Nb3HfO8 in Immm, #71 (-3% biaxial strain in the (001) plane, other dimensions held) was studied in DFT-PBE, where its ⟨dNN⟩ equals 1.994 Å, its smallest first-neighbour distance of oxygen equals 1.963 Å and its distance from oxygen to the furthest atom in its first coordination sphere equals 2.106 Å.
Within PBE+D3(BJ), Sb2OSe2 in P4/nmm, #129 (-3% uniaxial strain along [100], other dimensions held) is found to have a ⟨dNN⟩ of 2.490 Å, a smallest first-neighbour distance of oxygen of 2.280 Å and a distance from oxygen to the furthest atom in its first coordination sphere of 2.318 Å.
Within rev-vdW-DF2, MoHfS3Te in P3m1, #156 (+2% biaxial strain in the (0001) plane, other dimensions held) is found to have a ⟨dNN⟩ of 2.559 Å, a smallest first-neighbour distance of hafnium of 2.552 Å and a distance from hafnium to the furthest atom in its first coordination sphere of 2.571 Å.
Pb5SSe2Te2 in R3m, #160 (+2.4% biaxial strain in the (0001) plane, other dimensions held) was studied in DFT-PBEsol, where its ⟨dNN⟩ equals 3.113 Å, its smallest first-neighbour distance of selenium equals 3.103 Å and its distance from selenium to the furthest atom in its first coordination sphere equals 3.120 Å.